Computed values

When NbW$_{3}$ (space group Immm) is calculated with PBEsol, the transverse acoustic velocity v$_{T}$ in polycrystalline form is 2.796 km s⁻¹ and the θ$_{D}$ from elastic constants is 368.7 K.

We ran r²SCAN on Ba$_{4}$SO$_{3}$ (space group P$\bar{4}$3m) and found that its transverse acoustic velocity v$_{T}$ in polycrystalline form is 0.975 km s⁻¹ and its θ$_{D}$ from elastic constants is 107.2 K.

We ran MACE-MPA-0 (machine-learned potential) on ordered Bi$_{2}$Si$_{0.5}$Ge$_{0.5}$O$_{5}$ (space group Cm) and found that its transverse acoustic velocity v$_{T}$ in polycrystalline form is 2.338 km s⁻¹ and its θ$_{D}$ from elastic constants is 312.4 K.

We ran PBEsol on LiCdHgGaTe$_{4}$ (space group I$\bar{4}$) and found that its transverse acoustic velocity v$_{T}$ in polycrystalline form is 1.507 km s⁻¹ and its θ$_{D}$ from elastic constants is 158.8 K.

We ran PET-OMat-S (machine-learned potential) on Hf$_{3}$Co$_{6}$B$_{3}$Si$_{2}$Ge (space group Fmm2) and found that its transverse acoustic velocity v$_{T}$ in polycrystalline form is 3.451 km s⁻¹ and its θ$_{D}$ from elastic constants is 500.6 K.

We ran EAM (force field) on PtCoNiCu3 (space group Cm) and found that its transverse acoustic velocity v$_{T}$ in polycrystalline form is 2.196 km s⁻¹ and its θ$_{D}$ from elastic constants is 324.2 K.

We ran r²SCAN on CaMg3C6 (space group Pm) and found that its transverse acoustic velocity v$_{T}$ in polycrystalline form is 3.824 km s⁻¹ and its θ$_{D}$ from elastic constants is 534.6 K.

We ran PBEsol on Ba$_{3}$Be$_{3}$AsP$_{2}$H$_{3}$ (space group R3) and found that its transverse acoustic velocity v$_{T}$ in polycrystalline form is 3.165 km s⁻¹ and its θ$_{D}$ from elastic constants is 402.9 K.

When CuGa$_{2}$PSeS (space group C222$_{1}$) is calculated with PET-OMAD-S (machine-learned potential), the transverse acoustic velocity v$_{T}$ in polycrystalline form is 2.693 km s⁻¹ and the θ$_{D}$ from elastic constants is 330.6 K.

When Sr2Pd6Cu3Ag (space group P-6m2) is calculated with MACE-MPA-0 (machine-learned potential), the transverse acoustic velocity v$_{T}$ in polycrystalline form is 2.231 km s⁻¹ and the θ$_{D}$ from elastic constants is 279.5 K.

When RhCo$_{2}$ (space group P4/nmm) is calculated with PBEsol, the transverse acoustic velocity v$_{T}$ in polycrystalline form is 3.419 km s⁻¹ and the θ$_{D}$ from elastic constants is 501.9 K.

When TaVCuPtPd$_{12}$ (space group Immm) is calculated with PET-OMAD-S (machine-learned potential), the transverse acoustic velocity v$_{T}$ in polycrystalline form is 2.459 km s⁻¹ and the θ$_{D}$ from elastic constants is 337.9 K.

When Pt4NiAg (space group P4/mmm) is calculated with PBEsol, the transverse acoustic velocity v$_{T}$ in polycrystalline form is 2.072 km s⁻¹ and the θ$_{D}$ from elastic constants is 284.4 K.

When ordered Mg$_{0.25}$Cd$_{0.75}$S$_{0.25}$Se$_{0.75}$ (space group Cm) is calculated with PBEsol, the transverse acoustic velocity v$_{T}$ in polycrystalline form is 1.762 km s⁻¹ and the θ$_{D}$ from elastic constants is 197.7 K.

When CaPdPtAu4 (space group I-4m2) is calculated with HSE06, the transverse acoustic velocity v$_{T}$ in polycrystalline form is 1.482 km s⁻¹ and the θ$_{D}$ from elastic constants is 187.9 K.

We ran MACE-MPA-0+D3(BJ) (machine-learned potential) on La$_{6}$BiSbO$_{6}$ (space group Cm) and found that its transverse acoustic velocity v$_{T}$ in polycrystalline form is 2.147 km s⁻¹ and its θ$_{D}$ from elastic constants is 256.7 K.

When Zn$_{5}$CdS$_{5}$Se (space group P2) is calculated with PET-OMAD-S (machine-learned potential), the transverse acoustic velocity v$_{T}$ in polycrystalline form is 2.537 km s⁻¹ and the θ$_{D}$ from elastic constants is 308.6 K.

When ordered YAl$_{0.75}$Ga$_{0.25}$O$_{3}$ (space group P$\bar{1}$) is calculated with MACE-MPA-0+D3(BJ) (machine-learned potential), the transverse acoustic velocity v$_{T}$ in polycrystalline form is 4.428 km s⁻¹ and the θ$_{D}$ from elastic constants is 669.3 K.

We ran Stillinger-Weber (force field) on CdHg4Se2S3 (space group C2) and found that its transverse acoustic velocity v$_{T}$ in polycrystalline form is 1.817 km s⁻¹ and its θ$_{D}$ from elastic constants is 204.0 K.

When ordered AlSb$_{0.75}$P$_{0.25}$ (space group P$\bar{4}$3m) is calculated with HSE06, the transverse acoustic velocity v$_{T}$ in polycrystalline form is 3.057 km s⁻¹ and the θ$_{D}$ from elastic constants is 337.6 K.

When Sc$_{2}$CoAs (space group Amm2) is calculated with PBEsol, the transverse acoustic velocity v$_{T}$ in polycrystalline form is 3.201 km s⁻¹ and the θ$_{D}$ from elastic constants is 414.4 K.

When ordered YAuSi$_{0.5}$Ge$_{0.5}$ (space group Cm) is calculated with PET-OMAD-S (machine-learned potential), the transverse acoustic velocity v$_{T}$ in polycrystalline form is 2.256 km s⁻¹ and the θ$_{D}$ from elastic constants is 276.2 K.

When Cu2HfS3 (space group P21/m) is calculated with PBEsol, the transverse acoustic velocity v$_{T}$ in polycrystalline form is 2.171 km s⁻¹ and the θ$_{D}$ from elastic constants is 273.6 K.

We ran r²SCAN on BaSr3SeTe3 (space group Amm2) and found that its transverse acoustic velocity v$_{T}$ in polycrystalline form is 2.166 km s⁻¹ and its θ$_{D}$ from elastic constants is 213.6 K.